First-principles data

According to r²SCAN+U, Na2UF6 (space group P-3, #147) has a u_rms,∥c(Na, 298 K) of 0.190 Å, a square root of the mean-square displacement (MSD) of Na along an axis normal to c at 298 K of 0.126 Å, a u_rms,∥c(U, 298 K) of 0.073 Å, a square root of the mean-square displacement (MSD) of U along an axis normal to c at 298 K of 0.072 Å, a u_rms,∥c(F, 298 K) of 0.118 Å and a square root of the mean-square displacement (MSD) of F along an axis normal to c at 298 K of 0.111 Å.
According to r²SCAN+rVV10, VBSe3 (space group R-3, #148) has a u_rms,∥c(V, 298 K) of 0.108 Å, a square root of the mean-square displacement (MSD) of V along an axis normal to c at 298 K of 0.085 Å, a u_rms,∥c(B, 298 K) of 0.101 Å, a square root of the mean-square displacement (MSD) of B along an axis normal to c at 298 K of 0.090 Å, a u_rms,∥c(Se, 298 K) of 0.100 Å and a square root of the mean-square displacement (MSD) of Se along an axis normal to c at 298 K of 0.084 Å.
At the r²SCAN+U level, NiMnO2(OH) (space group Cmc21) shows a square root of the a-axis mean-square displacement of O at 298 K of 0.069 Å, a r.m.s. amplitude of vibration of oxygen parallel to the b axis at 298 K of 0.070 Å, a u_rms,∥c(O, 298 K) of 0.084 Å, a square root of the a-axis mean-square displacement of H at 298 K of 0.137 Å, a r.m.s. amplitude of vibration of hydrogen parallel to the b axis at 298 K of 0.106 Å and a u_rms,∥c(H, 298 K) of 0.136 Å.
At the r2SCAN meta-GGA level, Y2RhSi2 (space group C2/m) shows a square root of the a-axis mean-square displacement of Y at 298 K of 0.073 Å, a r.m.s. amplitude of vibration of yttrium parallel to the b axis at 298 K of 0.074 Å, a u_rms,∥c(Y, 298 K) of 0.072 Å, a square root of the a-axis mean-square displacement of Rh at 298 K of 0.069 Å, a r.m.s. amplitude of vibration of rhodium parallel to the b axis at 298 K of 0.066 Å and a u_rms,∥c(Rh, 298 K) of 0.071 Å.
At the r2SCAN meta-GGA level, Na2HPO4 (space group P21/c, #14) shows a square root of the a-axis mean-square displacement of Na at 298 K of 0.130 Å, a r.m.s. amplitude of vibration of sodium parallel to the b axis at 298 K of 0.120 Å, a u_rms,∥c(Na, 298 K) of 0.134 Å, a square root of the a-axis mean-square displacement of H at 298 K of 0.156 Å, a r.m.s. amplitude of vibration of hydrogen parallel to the b axis at 298 K of 0.150 Å and a u_rms,∥c(H, 298 K) of 0.158 Å.
According to r2SCAN meta-GGA, KEuPdO3 (space group C2/m, #12) has a square root of the a-axis mean-square displacement of K at 298 K of 0.102 Å, a r.m.s. amplitude of vibration of potassium parallel to the b axis at 298 K of 0.125 Å, a u_rms,∥c(K, 298 K) of 0.106 Å, a square root of the a-axis mean-square displacement of Eu at 298 K of 0.064 Å, a r.m.s. amplitude of vibration of europium parallel to the b axis at 298 K of 0.072 Å and a u_rms,∥c(Eu, 298 K) of 0.091 Å.
At the r²SCAN+rVV10 level, CsSm2Ag3Te5 (space group Cmcm, #63) shows a square root of the a-axis mean-square displacement of Sm at 298 K of 0.106 Å, a r.m.s. amplitude of vibration of samarium parallel to the b axis at 298 K of 0.118 Å, a u_rms,∥c(Sm, 298 K) of 0.105 Å, a square root of the a-axis mean-square displacement of Te at 298 K of 0.111 Å, a r.m.s. amplitude of vibration of tellurium parallel to the b axis at 298 K of 0.111 Å and a u_rms,∥c(Te, 298 K) of 0.108 Å.
At the r²SCAN+rVV10 level, Zn2SnSe4 (space group I-42m, #121) shows a u_rms,∥c(Zn, 298 K) of 0.118 Å, a square root of the mean-square displacement (MSD) of Zn along an axis normal to c at 298 K of 0.116 Å, a u_rms,∥c(Sn, 298 K) of 0.092 Å, a square root of the mean-square displacement (MSD) of Sn along an axis normal to c at 298 K of 0.108 Å, a u_rms,∥c(Se, 298 K) of 0.107 Å and a square root of the mean-square displacement (MSD) of Se along an axis normal to c at 298 K of 0.105 Å.
At the r2SCAN meta-GGA level, Ba2CuGe2O7 (space group P-421m) shows a u_rms,∥c(Ba, 298 K) of 0.103 Å, a square root of the mean-square displacement (MSD) of Ba along an axis normal to c at 298 K of 0.102 Å, a u_rms,∥c(Cu, 298 K) of 0.131 Å, a square root of the mean-square displacement (MSD) of Cu along an axis normal to c at 298 K of 0.086 Å, a u_rms,∥c(Ge, 298 K) of 0.080 Å and a square root of the mean-square displacement (MSD) of Ge along an axis normal to c at 298 K of 0.083 Å.
According to r²SCAN+U, Li8CoO6 (space group P63cm, #185) has a u_rms,∥c(Li, 298 K) of 0.104 Å, a square root of the mean-square displacement (MSD) of Li along an axis normal to c at 298 K of 0.105 Å, a u_rms,∥c(Co, 298 K) of 0.068 Å, a square root of the mean-square displacement (MSD) of Co along an axis normal to c at 298 K of 0.069 Å, a u_rms,∥c(O, 298 K) of 0.083 Å and a square root of the mean-square displacement (MSD) of O along an axis normal to c at 298 K of 0.084 Å.
At the r2SCAN meta-GGA level, Ta3S4 (space group P63/m, #176) shows a u_rms,∥c(Ta, 298 K) of 0.069 Å, a square root of the mean-square displacement (MSD) of Ta along an axis normal to c at 298 K of 0.062 Å, a u_rms,∥c(S, 298 K) of 0.067 Å and a square root of the mean-square displacement (MSD) of S along an axis normal to c at 298 K of 0.072 Å.
According to r²SCAN+rVV10, ThPo2Br2 (space group C2/m) has a square root of the a-axis mean-square displacement of Br at 298 K of 0.149 Å, a r.m.s. amplitude of vibration of bromine parallel to the b axis at 298 K of 0.157 Å and a u_rms,∥c(Br, 298 K) of 0.138 Å.